Simulation summary

Compound; System; Functional; Remark; Result
vacuum-separated ZrO₂ (001) slab containing 4 cation planes and constructed from the tetragonal structure (space group P42/nmc); hkl in the 3.6 × 3.6 × 5.2 Å cell setting, O → 2 F substitution at a coverage of 2 per 26 Å² on each surface; LDA on r2SCAN+rVV10 geometries; "not checked against measurements; the film left that phase as it relaxed, and what it became depends on the search"; "excess energy per surface area (mean of both faces, relative to the crystal and free HF and H2O at 0 K) -1.429 J/m²; energy relative to the bulk monoclinic (P21/c) phase and free HF and H2O at 0 K -521.4 meV per cation; energy change from the bare film (per O replaced by 2 F, taking up HF and giving off H2O, negative if favorable) -2.479 eV; magnitude of the difference between its faces' vacuum levels 0.00 eV"
unsupported 6-cation-layer (001) slab cleaved from ferroelectric o-HfO₂ (Pca21); polar axis [001], 1 NH₃ added to each side of the 26 Å² surface cell, positive and negative refer to the as-cut polarization; one-shot HSE06 on r2SCAN+rVV10 orbitals and geometries; "not checked against measurements; the film left that phase as it relaxed, and what it became depends on the search"; "excess energy per surface area (mean of both faces, relative to the crystal and free NH3 at 0 K) 0.885 J/m²; energy relative to the bulk monoclinic (P21/c) phase and free NH3 at 0 K 313.0 meV per cation"